Simulation summary

Within a mean-field microkinetic model on optB88-vdW//rev-vdW-DF2 (worse than guessing on published processes), a thermal ALD recipe for Ru on Ru(10$\bar{1}$1) (pulse order: (EtC6H5)Ru(1,3-chd), O$_3$) (doses: 10 Pa for 2 s then 100 Pa for 10 s, with 5 s purges, PhEt: ethylbenzene, chd: 1,3-cyclohexadiene) (remark: this model missed its lab check; the model has no sink for the precursor's carbon, so any that stays limits growth; saturation is unsure, as dense layers rebuild the surface; self-limited growth) is found to have a net Ru growth per cycle at 200 °C of 8.1 atoms/nm², a net Ru growth per cycle at 300 °C of 4.9 atoms/nm² and a net Ru growth per cycle at 400 °C of 3.8 atoms/nm².